Compound & Space group & System & Method & Remark & Total energy per atom referenced to zero strain [meV atom⁻¹] & Half-trace of the in-plane stress tensor (compression negative) [GPa] \\
\hline
Si & C2/m, no. 12 & (001) biaxial strain, ε∥ = +1.6%, ε⊥ = 0 & DFT-PBE & - & 6.106 & 2.787 \\
FeNiP2Br2 & Pm, no. 6 & -2.4% (001) biaxial strain & PET-OMat-S (machine-learned potential) & doubtful: it relaxed to a cell whose proportions differ from the given one's by over 8% & 5.879 & -2.252 \\